Computed values

Al₄SnO₈ (aluminum tin oxide) (P1̄) by r²SCAN → E_f -2.86 eV per atom